Task: estimate the harmonic transition-state theory on RPBE//rev-vdW-DF2 result for the reaction CO* → C* + O* on Al-terminated D023-ZrAl3(110) (remark: no saddle was found on the path).
Answer: log₁₀ of the forward rate constant kf (s⁻¹) at 200 °C 5.1, log₁₀ of the forward rate constant kf (s⁻¹) at 300 °C 6.3, log₁₀ of the forward rate constant kf (s⁻¹) at 400 °C 7.2, log10 kb (s⁻¹ per site, unit coverages) at 300 °C -2.4 and base-10 logarithm of the reactive sticking coefficient at 300 °C -4.0

Task: estimate the harmonic transition-state theory on r2SCAN+rVV10//rev-vdW-DF2 result for the reaction Hf(N(CH3)2)Cp(NH)* → Hf(HN(CH3)2)CpN* on Hf/N-terminated HfN(100) (remark: the same calculation in rev-vdW-DF2 missed its lab check on barriers).
Answer: log₁₀ of the forward rate constant kf (s⁻¹) at 200 °C -15.7, log₁₀ of the forward rate constant kf (s⁻¹) at 300 °C -10.6, log₁₀ of the forward rate constant kf (s⁻¹) at 400 °C -6.9 and log10 of the reverse rate coefficient in s⁻¹ at 300 °C 8.8

Q: What does harmonic transition-state theory on optB88-vdW//rev-vdW-DF2 give for the step CH3CH2I* → CH3CHI* + H* on TMM-precovered Ru(0001) (2.9 TMM/nm²) (1.02 nm² cell, tmm: trimethylenemethane) (remark: the same calculation in rev-vdW-DF2 missed its lab check on clean surfaces' barriers; further bonds break past the saddle)?
A: The log₁₀ of the forward rate constant kf (s⁻¹) at 200 °C is -5.1, the log₁₀ of the forward rate constant kf (s⁻¹) at 300 °C is -2.2, the log₁₀ of the forward rate constant kf (s⁻¹) at 400 °C is -0.2, the log10 kb (s⁻¹ per site, unit coverages) at 300 °C is 4.2 and the decadic logarithm of the reactive sticking coefficient at 300 °C in the absence of blocking by the layer is -14.7.

Task: estimate the harmonic transition-state theory on rev-vdW-DF2 result for the reaction AlH3(N(CH3)3)* → AlH2(N(CH3)3)* + H* on Al/Ir-terminated IrAl(110) precovered with 15.6 Ir per nm² (simulation cell of 1.02 nm² in the surface plane) (remark: this method missed its lab check on clean surfaces' barriers; a bond is so stretched that an adsorbate may be little more than its pieces; an adsorbed state may be short-lived; it may split as it lands; may be too fast, as any rise to the separated fragments isn't counted).
Answer: log₁₀ of the forward rate constant kf (s⁻¹) at 200 °C 12.2, log₁₀ of the forward rate constant kf (s⁻¹) at 300 °C 12.3 and log₁₀ of the forward rate constant kf (s⁻¹) at 400 °C 12.4